Computed values

| compound | symmetry | system | method | remark | result |
|---|---|---|---|---|---|
| RhFeBaO6 | P312 | P = 4.5 GPa | PBEsol | doubtful | density of states within about 0.2 eV of the Fermi level 0.238 states/eV per atom; spin polarisation near the Fermi level 38.78 %; largest spin moment on one atom 1.722 μB |
| La4AgAuSn4 | Cm | - | PET-OMAD-S (machine-learned potential) | - | lowest optical phonon at the zone centre (negative if imaginary) 39.16 cm⁻¹ |
| Mg2MnSe3 | Imm2 | spins parallel | TM | - | magnetic moment 0.83 μB per atom |
| Sb4SSeTe4 | - | sheet, +2% uniaxial strain along a shortest lattice vector, other dimensions held | revTPSS | - | calculated band gap 0.77 eV |
| BiAuCa | P6_3mc | +1.5% equibiaxial strain in (0001) | LDA | - | density of states within about 0.2 eV of the Fermi level 0.192 states/eV per atom |
| C8H10ClN3O | P-1 | P = 0.5 GPa | r²SCAN+D3(BJ) | - | longest distance from N to its first shell of neighbours 1.347 Å; change in volume -3.415 % |
| AuVTi2 | P4/mmm | - | TPSS | - | density of states within about 0.2 eV of the Fermi level 1.079 states/eV per atom; mean Fermi velocity 3.039 10⁵ m/s |
| RhZrP | Pnma | - | PET-OMat-S (machine-learned potential) | - | formation energy -1.30 eV per atom |
| Zn4Hg4Se7Te | P3m1 | - | ωB97X | - | calculated band gap 3.70 eV |
| TaCa2ScO6 | P4/mmm | - | MACE-MPA-0 (machine-learned potential) | - | volume 13.2 Å³ per atom |
| ScTiMn4 | F-43m | spins up-up-down-down | MS-PBEl | - | density of states within about 0.2 eV of the Fermi level 0.882 states/eV per atom; largest spin moment on one atom 1.630 μB |
| FeBr3 | R-3 | - | r²SCAN+rVV10 | not the ground state | volume 27.3 Å³ per atom |